Relaxed structures from a DFT study of C on P's site at the In core of the 30° Shockley partial in InP (F-43m)

They can include metastable forms and reference structures, such as a clean host or a free molecule. Learned potentials proposed many of the starting structures, and made any amorphous part.

The defect in the dipole's cell (CIn288P287, charge +2, net moment 1 μB), relaxed in r2SCAN:
576
Lattice="22.3452 -20.4671 0.9988 21.172 20.4671 -0.9253 0 0 16.707" pbc="T T T"
P 13.006 9.784 -0.399
P 27.517 9.779 -0.253
In 15.433 10.63 -0.277
In 29.916 10.634 -0.34
P 15.461 13.199 -0.26
P 17.897 6.389 -0.222
P 25.15 6.375 -0.182
In 20.316 7.227 -0.185
In 27.552 7.228 -0.236
P 20.286 9.783 -0.207
In 22.7 10.627 -0.201
P 22.7 13.184 -0.169
In 17.889 14.042 -0.182
In 25.107 14.033 -0.202
P 22.821 2.968 -0.092
In 17.973 3.837 -0.146
In 25.221 3.823 -0.113
P 17.952 16.606 -0.095
P 25.128 16.588 -0.123
In 20.382 17.469 -0.071
In 15.864 0.442 0.042
P 13.525 -0.48 0.143
P 20.552 -0.43 0.055
In 22.956 0.416 0.051
P 18.303 -3.829 0.21
In 20.709 -2.982 0.18
In 13.552 -3.035 0.293
In 28.007 -2.993 0.264
P 30.525 -7.237 0.403
P 32.96 -3.754 0.387
In 11.179 -6.566 0.481
In 32.941 -6.348 0.497
P 11.229 -4.051 0.492
P 8.742 -7.292 0.618
In 6.347 -3.012 0.733
In 35.388 -2.951 0.806
P 6.387 -0.449 0.868
In 4.053 0.465 0.985
P 42.917 -0.436 1.084
In 40.524 0.435 1.14
P 35.618 -0.378 1.155
P 4.401 2.999 1.238
In 6.856 3.826 1.302
P 6.919 6.384 1.421
In 35.67 3.866 1.5
P 35.951 6.413 1.54
P 9.973 -0.639 1.629
In 33.558 1.016 1.613
In 9.358 7.195 1.621
P 11.893 2.919 1.72
C 33.573 3.163 1.661
In 31.171 7.282 1.715
P 31.141 9.824 1.734
In 11.794 10.656 1.67
In 14.304 3.822 1.85
P 14.246 6.38 1.769
P 28.777 6.395 1.84
P 16.653 9.789 1.822
In 26.314 10.628 1.843
In 28.814 3.84 1.907
P 21.529 6.377 1.912
In 16.669 7.228 1.855
In 23.938 7.224 1.904
P 23.907 9.779 1.885
In 19.075 10.631 1.878
P 19.09 13.192 1.907
P 26.307 13.182 1.873
In 21.508 14.043 1.927
P 19.192 2.977 1.964
P 26.432 2.968 1.982
In 21.603 3.824 1.985
P 21.561 16.602 2.013
In 23.976 17.466 1.99
P 24.2 -0.443 2.139
P 31.488 -0.357 2.137
In 12.244 0.407 2.145
In 19.358 0.428 2.148
In 26.594 0.42 2.124
In 21.926 -16.615 2.234
P 16.957 -0.425 2.192
P 19.51 -17.478 2.274
P 22.002 -14.059 2.326
In 24.421 -13.208 2.337
In 21.996 -6.394 2.344
P 21.937 -3.837 2.272
In 17.107 -2.978 2.303
In 24.348 -2.995 2.287
In 17.183 -13.206 2.382
P 17.196 -10.65 2.418
P 24.449 -10.647 2.372
In 19.605 -9.797 2.371
In 26.87 -9.802 2.421
P 19.585 -7.24 2.358
P 26.872 -7.235 2.394
In 14.757 -6.4 2.445
P 14.713 -3.845 2.408
P 29.278 -3.807 2.379
In 31.703 -2.929 2.433
In 29.295 -6.383 2.472
In 9.963 -3.104 2.474
P 31.725 -10.693 2.568
In 12.379 -9.81 2.561
P 12.36 -7.264 2.605
P 34.16 -7.228 2.609
In 7.537 -6.443 2.714
In 36.59 -6.399 2.812
P 7.56 -3.891 2.772
In 7.819 0.425 2.799
P 36.635 -3.822 2.886
In 39.086 -3.002 2.992
P 2.955 -0.44 3.089
In 0.567 0.436 3.139
P 39.276 -0.441 3.204
In 36.919 0.494 3.25
P 8.132 2.925 3.375
P 37.039 3.033 3.505
In 32.498 3.857 3.487
In 34.773 7.28 3.633
In 10.592 3.718 3.747
P 10.584 6.304 3.732
P 32.387 6.403 3.762
In 13.001 7.205 3.839
P 13.006 9.782 3.778
In 29.933 10.65 3.832
In 27.559 7.241 3.924
P 27.529 9.793 3.922
In 15.429 10.636 3.898
P 15.45 13.207 3.912
P 15.531 2.97 3.976
P 30.097 3.029 3.966
In 17.957 3.818 4.036
P 17.89 6.376 3.956
P 25.159 6.38 3.991
In 20.309 7.223 3.994
P 20.287 9.782 3.969
In 22.702 10.632 3.975
P 22.715 13.192 4.006
In 17.88 14.04 3.994
In 25.125 14.05 3.974
P 22.826 2.971 4.082
In 25.223 3.828 4.062
P 17.935 16.604 4.079
P 25.187 16.612 4.051
In 20.362 17.464 4.106
P 20.599 -0.435 4.223
P 27.803 -0.446 4.237
In 15.666 0.425 4.242
In 22.991 0.421 4.216
In 30.151 0.497 4.158
P 23.117 -17.475 4.319
In 25.543 -16.616 4.331
In 18.291 -16.604 4.353
P 25.622 -14.059 4.429
In 20.796 -13.201 4.418
P 23.215 -7.239 4.439
In 18.382 -6.392 4.448
P 18.325 -3.838 4.383
P 25.584 -3.84 4.392
In 20.726 -2.988 4.355
In 28.001 -2.998 4.439
P 13.226 -0.436 4.37
P 18.383 -14.052 4.459
In 28.049 -13.218 4.5
P 28.086 -10.654 4.521
P 20.813 -10.644 4.457
In 16.005 -9.796 4.516
In 23.229 -9.798 4.456
P 15.979 -7.247 4.515
In 25.633 -6.401 4.47
In 13.478 -2.986 4.475
P 13.604 -10.652 4.615
In 30.513 -9.815 4.636
P 30.526 -7.236 4.58
P 32.973 -3.761 4.577
In 11.116 -6.357 4.667
In 32.945 -6.357 4.674
P 11.059 -3.767 4.685
P 8.738 -7.265 4.794
In 6.434 -3.004 4.902
In 35.421 -3.005 4.99
P 6.726 -0.443 4.992
In 4.281 0.424 5.125
P 35.7 -0.441 5.338
P 42.847 -0.441 5.264
In 40.464 0.443 5.319
P 4.437 2.978 5.402
In 6.879 3.809 5.459
P 6.929 6.373 5.584
In 35.966 3.92 5.657
P 35.971 6.458 5.722
In 33.544 0.687 5.847
P 33.535 3.165 5.791
In 9.361 7.194 5.789
In 11.793 10.655 5.847
P 11.843 2.884 5.928
In 31.171 7.242 5.858
P 31.145 9.794 5.895
In 14.277 3.791 6.039
In 28.839 3.854 6.043
P 14.232 6.357 5.951
P 28.77 6.399 6.01
In 16.658 7.216 6.03
P 16.648 9.78 5.993
In 26.312 10.621 6.017
P 19.197 2.976 6.138
P 26.452 2.972 6.147
P 21.531 6.376 6.087
In 23.941 7.223 6.077
P 23.905 9.777 6.061
In 19.072 10.625 6.053
P 19.091 13.187 6.078
P 26.3 13.174 6.054
In 21.509 14.042 6.098
In 23.981 17.475 6.147
In 21.607 3.823 6.159
P 21.567 16.602 6.175
P 16.976 -0.435 6.288
P 24.187 -0.441 6.325
P 31.377 -0.439 6.298
In 19.37 0.426 6.281
In 26.576 0.424 6.307
P 19.481 -17.471 6.434
In 21.905 -16.613 6.407
P 21.992 -14.058 6.501
In 24.41 -13.204 6.514
P 24.441 -10.646 6.547
P 19.586 -7.233 6.542
In 21.998 -6.392 6.524
P 14.713 -3.857 6.533
P 21.937 -3.835 6.457
In 17.105 -2.987 6.458
In 24.347 -2.994 6.466
In 17.207 -13.178 6.562
P 17.204 -10.628 6.604
In 19.614 -9.787 6.552
In 26.864 -9.809 6.601
P 26.861 -7.246 6.571
In 14.761 -6.411 6.601
P 29.25 -3.836 6.558
In 31.675 -2.995 6.624
In 12.106 0.4 6.566
P 31.726 -10.695 6.741
In 12.376 -9.822 6.693
P 12.362 -7.276 6.693
In 29.282 -6.407 6.652
P 34.159 -7.231 6.789
In 7.531 -6.457 6.902
In 9.928 -3.103 6.914
In 36.591 -6.408 7.001
P 7.529 -3.91 6.993
P 36.639 -3.835 7.091
In 39.087 -3.007 7.177
P 2.984 -0.428 7.177
In 7.677 0.44 7.225
In 0.588 0.437 7.253
P 39.268 -0.445 7.404
In 36.905 0.479 7.493
P 8.086 2.96 7.577
P 9.931 -0.63 7.74
P 37.089 3.017 7.736
In 34.776 7.304 7.827
In 10.559 3.736 7.944
P 10.573 6.316 7.91
In 32.345 3.936 7.951
P 32.369 6.468 7.964
In 12.996 7.206 8.016
P 13.005 9.782 7.954
In 29.923 10.619 7.995
P 15.562 2.975 8.15
P 17.898 6.389 8.131
In 27.553 7.226 8.107
P 20.286 9.783 8.146
P 27.52 9.776 8.098
In 15.433 10.626 8.074
P 15.463 13.195 8.089
P 30.003 3.004 8.163
In 17.975 3.836 8.209
In 25.231 3.821 8.232
P 25.153 6.372 8.167
In 20.317 7.226 8.169
In 22.7 10.627 8.153
P 22.699 13.184 8.184
In 17.891 14.037 8.169
In 25.106 14.032 8.151
P 25.127 16.588 8.23
P 22.828 2.968 8.257
P 17.958 16.6 8.252
In 20.387 17.468 8.28
P 27.786 -0.452 8.409
P 20.553 -0.429 8.405
In 15.865 0.441 8.395
In 22.957 0.416 8.396
In 30.145 0.472 8.36
P 23.121 -17.476 8.479
In 25.551 -16.62 8.487
In 20.709 -2.982 8.531
P 13.526 -0.481 8.496
In 18.333 -16.604 8.554
P 18.39 -14.051 8.639
P 25.625 -14.063 8.594
In 20.802 -13.201 8.6
P 20.817 -10.645 8.636
In 23.232 -9.8 8.636
P 23.215 -7.243 8.617
In 18.369 -6.384 8.627
In 25.631 -6.405 8.648
P 18.302 -3.828 8.562
P 25.576 -3.846 8.57
In 13.552 -3.036 8.646
In 27.99 -3.004 8.62
In 28.056 -13.233 8.667
P 28.086 -10.666 8.695
In 15.991 -9.783 8.697
P 15.96 -7.23 8.697
P 13.579 -10.616 8.793
In 30.513 -9.823 8.813
P 30.524 -7.245 8.759
In 11.179 -6.568 8.833
P 11.229 -4.053 8.845
P 32.971 -3.769 8.763
In 32.943 -6.362 8.856
P 8.745 -7.304 8.964
In 6.347 -3.014 9.088
In 35.414 -2.967 9.179
P 6.386 -0.45 9.22
In 4.052 0.464 9.334
P 42.929 -0.438 9.426
P 35.625 -0.407 9.549
In 40.538 0.433 9.478
P 4.396 2.999 9.59
In 6.852 3.825 9.656
P 6.917 6.382 9.775
In 35.95 3.926 9.855
P 35.976 6.461 9.9
P 9.972 -0.64 9.983
In 9.356 7.191 9.975
In 11.793 10.651 10.026
P 11.893 2.918 10.073
P 33.534 3.166 10.07
P 14.245 6.379 10.123
In 31.149 7.291 10.065
P 31.139 9.83 10.083
In 14.304 3.821 10.204
P 28.767 6.394 10.195
In 16.669 7.227 10.209
P 16.652 9.788 10.175
P 23.91 9.777 10.238
In 19.075 10.629 10.232
In 26.318 10.625 10.196
P 26.308 13.179 10.225
P 19.199 2.978 10.318
P 26.432 2.967 10.335
In 21.613 3.822 10.339
In 28.814 3.846 10.273
P 21.533 6.376 10.266
In 23.944 7.221 10.258
P 19.09 13.19 10.261
In 21.507 14.042 10.28
In 23.975 17.466 10.344
P 21.561 16.601 10.366
P 31.308 -0.455 10.475
P 16.96 -0.424 10.545
P 24.18 -0.445 10.493
In 12.243 0.406 10.498
In 19.362 0.429 10.501
In 26.568 0.418 10.48
In 33.539 0.69 10.509
P 19.518 -17.48 10.625
In 21.933 -16.618 10.586
P 21.931 -3.837 10.626
In 24.341 -2.997 10.641
P 22.001 -14.061 10.679
In 17.213 -13.176 10.74
In 24.42 -13.214 10.69
P 24.443 -10.654 10.725
In 19.615 -9.787 10.726
P 26.856 -7.253 10.748
P 19.586 -7.233 10.712
In 21.997 -6.392 10.698
P 29.236 -3.847 10.736
In 17.108 -2.977 10.656
P 17.205 -10.628 10.773
In 26.864 -9.816 10.775
In 14.757 -6.399 10.799
In 29.276 -6.414 10.828
P 14.714 -3.844 10.761
In 9.962 -3.105 10.827
In 31.656 -2.994 10.796
P 31.724 -10.697 10.922
In 12.38 -9.811 10.916
P 12.361 -7.265 10.959
P 34.162 -7.235 10.967
In 7.541 -6.452 11.064
P 7.561 -3.898 11.124
In 36.597 -6.418 11.17
P 36.657 -3.849 11.247
In 7.817 0.424 11.153
In 39.106 -3.016 11.347
P 2.958 -0.441 11.44
In 0.571 0.436 11.488
P 39.35 -0.461 11.554
In 36.991 0.426 11.616
P 8.13 2.924 11.728
P 37.104 2.984 11.901
In 34.784 7.284 12.014
In 10.591 3.717 12.101
P 10.583 6.302 12.086
P 13.005 9.779 12.134
In 32.355 4.001 12.207
P 32.357 6.516 12.156
In 13 7.203 12.194
In 29.935 10.646 12.192
P 15.533 2.97 12.329
P 17.891 6.376 12.31
P 25.161 6.378 12.348
In 20.311 7.222 12.347
In 27.561 7.239 12.292
P 20.288 9.781 12.322
P 27.531 9.791 12.278
In 15.43 10.63 12.255
In 22.703 10.632 12.328
P 15.454 13.199 12.273
In 25.126 14.049 12.327
P 22.836 2.971 12.44
P 30.028 2.983 12.354
In 17.96 3.818 12.388
In 25.237 3.825 12.428
P 22.715 13.192 12.359
In 17.882 14.035 12.352
P 17.941 16.597 12.442
P 25.187 16.611 12.405
In 20.365 17.461 12.463
P 27.747 -0.459 12.599
P 20.599 -0.434 12.58
In 15.668 0.425 12.595
In 22.992 0.421 12.579
In 30.107 0.428 12.566
P 23.114 -17.475 12.677
In 18.334 -16.609 12.729
In 25.541 -16.618 12.687
P 25.567 -3.85 12.747
P 18.325 -3.836 12.738
In 20.726 -2.986 12.711
P 13.227 -0.435 12.723
P 18.391 -14.054 12.816
P 25.622 -14.061 12.784
In 20.803 -13.202 12.775
P 20.814 -10.644 12.812
In 23.229 -9.801 12.811
P 23.209 -7.243 12.794
In 18.383 -6.389 12.804
In 25.626 -6.409 12.825
In 13.479 -2.986 12.828
In 27.98 -3.008 12.798
In 28.049 -13.22 12.855
P 28.086 -10.656 12.875
In 16.007 -9.789 12.875
P 15.98 -7.241 12.87
P 30.527 -7.239 12.933
P 32.981 -3.76 12.926
P 13.606 -10.647 12.97
In 30.514 -9.817 12.991
In 11.116 -6.357 13.021
In 32.946 -6.353 13.029
P 11.06 -3.767 13.038
P 8.739 -7.268 13.148
In 6.434 -3.007 13.253
In 35.44 -3.001 13.336
P 6.725 -0.445 13.345
In 4.279 0.423 13.481
P 42.872 -0.445 13.621
P 35.791 -0.463 13.708
In 40.495 0.442 13.682
In 33.564 0.697 13.704
P 4.436 2.978 13.758
In 6.878 3.809 13.814
P 6.929 6.373 13.939
In 35.963 3.91 14.016
P 35.977 6.453 14.088
In 9.361 7.195 14.144
In 11.793 10.658 14.202
P 11.843 2.884 14.28
P 33.557 3.146 14.28
P 14.232 6.357 14.304
In 31.157 7.272 14.283
P 31.14 9.817 14.273
In 14.277 3.791 14.392
P 21.532 6.377 14.441
P 28.768 6.394 14.377
In 16.659 7.215 14.384
In 23.942 7.223 14.433
P 16.649 9.779 14.35
P 23.905 9.777 14.414
In 19.072 10.625 14.408
In 26.312 10.622 14.372
P 19.092 13.187 14.436
P 26.301 13.175 14.408
P 19.198 2.977 14.491
P 26.457 2.973 14.525
In 21.608 3.823 14.513
In 28.851 3.846 14.455
In 21.51 14.042 14.453
P 21.567 16.602 14.534
In 23.981 17.475 14.503
P 16.977 -0.435 14.643
P 31.457 -0.393 14.633
In 19.371 0.427 14.638
P 24.186 -0.441 14.692
In 26.576 0.424 14.685
P 19.49 -17.473 14.822
In 21.91 -16.613 14.774
P 21.936 -3.835 14.813
In 17.106 -2.986 14.813
In 24.347 -2.994 14.824
P 21.996 -14.057 14.859
In 17.209 -13.178 14.917
In 24.413 -13.203 14.869
P 24.443 -10.645 14.902
In 19.616 -9.787 14.907
P 19.587 -7.232 14.897
P 26.864 -7.243 14.924
In 21.998 -6.391 14.88
P 14.714 -3.854 14.888
P 29.256 -3.828 14.905
In 31.672 -2.943 14.948
In 12.106 0.4 14.919
P 17.206 -10.628 14.958
In 26.866 -9.806 14.955
P 12.362 -7.272 15.047
In 14.761 -6.408 14.957
In 29.286 -6.397 15.001
P 31.726 -10.694 15.097
In 12.377 -9.817 15.05
P 34.16 -7.228 15.144
In 7.531 -6.457 15.256
P 7.529 -3.91 15.346
In 9.928 -3.103 15.267
In 36.592 -6.406 15.357
P 36.64 -3.834 15.447
In 39.087 -3.001 15.533
P 2.985 -0.429 15.536
In 0.59 0.436 15.619
In 7.677 0.44 15.579
P 39.293 -0.443 15.758
In 36.937 0.502 15.836
P 8.087 2.96 15.93
P 9.931 -0.63 16.093
P 37.042 3.032 16.133
In 34.766 7.307 16.193
In 10.56 3.737 16.297
P 10.574 6.317 16.264
P 32.383 6.421 16.34
In 12.997 7.208 16.37
P 15.56 2.975 16.503
P 30.075 3.019 16.55
In 32.49 3.87 16.562
In 30.207 0.483 16.713
P 23.126 -17.476 16.843
In 25.555 -16.618 16.845
P 27.838 -0.441 16.767
In 18.29 -16.608 16.927
P 25.627 -14.061 16.949
P 25.59 -3.838 16.924
P 18.388 -14.055 16.994
In 20.798 -13.202 16.955
In 28.057 -13.229 17.022
P 28.088 -10.661 17.049
P 20.818 -10.645 16.99
In 23.232 -9.798 16.99
P 23.22 -7.239 16.971
In 18.369 -6.385 16.982
In 25.637 -6.398 17.002
P 13.579 -10.613 17.146
In 15.992 -9.785 17.052
P 15.961 -7.232 17.051
In 30.513 -9.817 17.166
